DFT results

Within PBEsol, PdAgAuSe in No. 12 (2/2 SL) is found to have a calculated band-gap energy of 0.00 eV.
RhSnPb in Cmce (1 + 1 superlattice) was studied in WC, where its electronic DOS in a window of about ±0.4 eV centered on the Fermi energy equals 0.478 states/eV per atom.
CoPdGe2 in No. 26 (1/1 SL) was studied in r2SCAN, where its density ρ equals 8.935 g cm⁻³, its average distance from each atom to its closest neighbor equals 2.374 Å, its cell parameter a equals 3.454 Å, its lattice parameter b equals 6.168 Å, its unit-cell parameter c equals 5.420 Å and its mean bond length at the Pd site for 10-fold coordination equals 2.703 Å.
SrCoPdGa in No. 11 (2/2 SL) was studied in PBEsol, where its ΔEf equals -0.36 eV per atom.